L10 PtMn, substitutional magnesium on the manganese site, 1 in 16 | PBEsol+DMFT | long-time d-shell moment in the paramagnet (maximum over sites): 3.956 Bohr magnetons | maximum equal-time d-shell moment: 4.056 Bohr magnetons
Pt4Ni4Ga, (100)-oriented film, about 8 Å thick (on the ordered crystal's own axes), with Fe for the outermost Ni | PBEsol+DMFT | long-time d-shell moment in the paramagnet (maximum over sites): 2.718 Bohr magnetons | maximum equal-time d-shell moment: 2.875 Bohr magnetons
Fe5Ir4 in I4/mmm | PBEsol+DMFT (remark: not the ground state) | long-time d-shell moment in the paramagnet (maximum over sites): 1.685 Bohr magnetons | maximum equal-time d-shell moment: 2.378 Bohr magnetons | mass enhancement m*/m: 3.289
Ti2Cu3Al in Cmmm | PBEsol+DMFT | long-time d-shell moment in the paramagnet (maximum over sites): 0.479 Bohr magnetons | maximum equal-time d-shell moment: 1.720 Bohr magnetons | mass enhancement m*/m: 1.401
IrNi3Si2 in Pmc21, substitutional copper on the nickel site (next to 8 Ni and 5 Si), 1 in 12 | PBEsol+DMFT | long-time d-shell moment in the paramagnet (maximum over sites): 0.033 Bohr magnetons | maximum equal-time d-shell moment: 0.974 Bohr magnetons
VO2 in Pbca | PBEsol+DMFT | long-time d-shell moment in the paramagnet (maximum over sites): 0.927 Bohr magnetons | maximum equal-time d-shell moment: 1.568 Bohr magnetons | mass enhancement m*/m: 5.248
Ti2Nb2GaC3 in P63/mmc, substitutional manganese on the titanium site, 25% Mn | PBEsol+DMFT | long-time d-shell moment in the paramagnet (maximum over sites): 1.273 Bohr magnetons | maximum equal-time d-shell moment: 2.288 Bohr magnetons
TiNb in Pm-3m | PBEsol+DMFT | long-time d-shell moment in the paramagnet (maximum over sites): 0.278 Bohr magnetons | maximum equal-time d-shell moment: 1.793 Bohr magnetons | mass enhancement m*/m: 1.204